First-principles data

| formula | space group | system | experiment | functional | result |
|---|---|---|---|---|---|
| bixbyite In2O3 | Ia-3 | - | optical gap = 3.7 eV | r2SCAN | theoretical least direct gap 1.66 eV |
| Y2PbO2 | I4/mmm | (102) slab | - | r2SCAN | work function 3.12 eV |
| Al2Pd5Si | Pnma | spin polarization neglected | - | r2SCAN | volume 14.2 Å³ per atom |
| ordered Mg0.75Zn0.25Te | P-43m | - | - | QSGW with the vertex | band gap by QSGW with the vertex 3.51 eV; least direct gap by QSGW with the vertex 3.51 eV |
| orthorhombic Ca2Si | Pnma | start: r²SCAN | band gap = 0.9 eV (298 K) | GW (G0W0@r2SCAN) | theoretical band gap 0.86 eV |
| Na2SiO3 | Cmc2_1 | - | formation enthalpy = -1554.9 kJ/mol (298 K) | HSE06+D3 | energy of formation -2.52 eV per atom |
| Ag2Mg9Sr | I4_1/amd | - | - | HSE06 | theoretical band gap 0.00 eV |
| MoSn11Sr4O16 | P1 | - | - | r2SCAN | largest atomic moment 0.77 μB; magnetisation 0.00 T; lead of parallel spins over the best other order -1 meV per magnetic atom |